DFT results

We ran LAK on ScPb2TaO6 (space group Pmm2, orthorhombic) (remark: doubtful: it includes the strain energy of another functional's geometry) and found that its E_f is -2.72 eV per atom.

When SnO2 (space group P3_121, trigonal) is calculated with DFT (PBE), the E_f is -1.31 eV per atom. In experiments on SnO2 (P42/mnm), the formation enthalpy is -590 kJ/mol.

When KMnSnF7 (space group Cmcm, orthorhombic) is calculated with PBE+U, the E_f is -2.96 eV per atom.

We ran DFT (PBE) on Cd5S4Se (space group R3m) and found that its E_f is -0.65 eV per atom.

When Hf6GaSn (space group P-6m2) is calculated with DFT (PBE), the E_f is -0.22 eV per atom.

When HfTiNbN3 (space group P3m1, trigonal) is calculated with PET-OMAD-S (machine-learned potential), the E_f is -1.69 eV per atom.

When InGa2Al3P6 (space group P31m, trigonal) is calculated with r2SCAN+D3(BJ), the E_f is -0.59 eV per atom.

We ran MACE-MPA-0 (machine-learned potential) on Co2NiPtGe2Si2 (space group I4mm) and found that its E_f is -0.28 eV per atom.

We ran SevenNet-l3i5 (machine-learned potential) on KAg2AsO4 (space group I-42m, tetragonal) and found that its E_f is -1.02 eV per atom.

We ran PET-MAD-S 1.6 (machine-learned potential) on NbTaGa6 (space group C2/m, monoclinic) and found that its E_f is -0.28 eV per atom.

We ran DFT (r2SCAN) on BiAlO3 (space group R3m, rhombohedral) and found that its E_f is -2.31 eV per atom.

We ran PBEsol+D3(BJ) on InGaAlSb3 (space group Cm, monoclinic) (remark: doubtful: it includes the strain energy of another functional's geometry) and found that its E_f is -0.02 eV per atom.

When RuCoNi (space group P3m1, trigonal) is calculated with MACE-MPA-0 (machine-learned potential), the E_f is 0.16 eV per atom.

We ran DFT (LDA) on V4Ni4PbSi3 (space group P-43m, cubic) (remark: doubtful: it includes the strain energy of another functional's geometry) and found that its E_f is -0.17 eV per atom.

We ran DFT (r2SCAN) on Na2ScTa2O8 (space group P4/mmm, tetragonal) (remark: doubtful: it includes the strain energy of another functional's geometry) and found that its E_f is -2.41 eV per atom.

When AlSbO4 (space group P3221) is calculated with DFT (PBE) (remark: doubtful: it includes the strain energy of another functional's geometry), the E_f is -1.86 eV per atom.